[the study of doping limits (r²SCAN, against HSE06's band edges)] Ca2TiO4 (space group P21/c): p-type dopability limit above the valence band edge = 1.46 eV, n-type Fermi-level limit below EC = -0.95 eV
[the study of doping limits (r²SCAN, against HSE06's band edges)] CuGaI4 (space group No. 82): p-type dopability limit above the valence band edge = -0.09 eV, n-type Fermi-level limit below EC = 1.45 eV
[the study of doping limits (r²SCAN, against HSE06's band edges)] Ba3BN3 (space group No. 123): p-type dopability limit above the valence band edge = 0.48 eV, n-type Fermi-level limit below EC = -0.15 eV
[the study of doping limits (r²SCAN+rVV10, against HSE06's band edges)] Mg2SeS (space group No. 123): p-type dopability limit above the valence band edge = 0.28 eV, n-type Fermi-level limit below EC = -0.11 eV